{"compound": "GePb3C3Sn", "space_group": "Pm", "system": "-2% biaxial strain in the (100) plane", "method": "DFT (PBEsol)", "theoretical bandgap [eV]": 0.00}
{"compound": "Cr2MoN3", "space_group": "P-3m1", "method": "SevenNet-0 (machine-learned potential)", "remark": "without LO-TO splitting", "top zone-centre optical mode [cm⁻¹]": 657}
{"compound": "Ag3Cl2Br", "space_group": "Immm", "method": "PET-OMat-S (machine-learned potential)", "remark": "without LO-TO splitting", "top zone-centre optical mode [cm⁻¹]": 153}
{"compound": "Cs3TaO8", "space_group": "I-42m", "method": "DFT (PBE)", "remark": "doubtful: it includes the strain energy of another functional's geometry", "formation energy [eV/atom]": -1.40}